DFT results

compound  symmetry  system  functional  remark  result
LaNi4Ag  F-43m  keeping the LaPt4Ag lattice  DFT (LDA)  -  net moment 0.08 μB/atom
Cs2MnF5  P4/mmm  biaxially strained by +1.5% in the (001) plane, cell otherwise fixed  B1WC  not the ground state  largest spin moment on one atom 3.726 μB
Hf8Ru3Pd  P4/mmm  -  DFT-PBEsol  -  volume 18.2 Å³/atom
Ba2Ag3Se2Te2  I4/mmm  -  DFT-r2SCAN  -  energy of formation -0.89 eV/atom